Calculated properties

Calculations on perovskite-type rubidium niobate in Amm2 with r2SCAN yield an electron effective mass of 0.75 m0.
Calculations on Li₂SrGe in Pmmn with HSE06 yield a theoretical band-gap energy of 0.00 eV.
Calculations on ScCuZnAl in F-43m with r2SCAN yield a theoretical band-gap energy of 0.00 eV.
With r2SCAN, we obtain for PdBe₁₂ in I4/mmm a √⟨v_F²⟩ of 6.23 10⁵ m/s.